When a dilute Ir solute in Ag5Au2 in C2/c is calculated with r2SCAN, the heat of solution of Ir is 1.42 eV, the heat of solution of Ir at saturation is 1.42 eV, the change of volume by one atom of Ir is -4.5 Å³ and the binding energy of Ir with a vacancy is -0.06 eV.